the Nb-Co-Al-Ga compound Nb2Co4AlGa (space group I-4m2) was studied in r2SCAN, where its density equals 8.440 g/cc, its avg. NN distance r_NN equals 2.517 Å, its cell parameter a equals 5.537 Å and its lattice parameter c equals 13.30 Å.